Li2RuZnC6N6 (Fm-3m, No. 225); hybrid DFT (HSE06); calculated VBM–CBM gap: 3.7 eV
Sn2TiSe4Te2 (C2/m, No. 12); r²SCAN+D3(BJ); formation energy: -0.6 eV atom⁻¹
Cd3HgZn2Te5Se (Cm, No. 8); hybrid DFT (HSE06); formation energy: -0.6 eV atom⁻¹
VO3 (P6322, No. 182); hybrid DFT (HSE06); atomic volume: 11 A^3/atom